Calculated properties

low-density a-InGaZnO4 (ρ = 4.75 g/cm³), O atom (bonded to 2 In and 1 Ga; 2.76 Å from the defect) at an O vacancy holding one H (charge -1; as H on metal; the missing O was bonded to 2 In and 1 Ga; nearest metals Ga at 1.7 Å, In at 1.9 Å, Ga at 3.3 Å, Zn at 3.6 Å and In at 3.7 Å) | HSE06 on r2SCAN geometries (remark: such values missed their lab check; a learned potential made the glass; it may ionize in a larger cell; metals trap two of the electrons, and in HSE06 such forms are almost never as stable as charge +1) | quadrupole coupling C_Q of ¹⁷O 5.63 MHz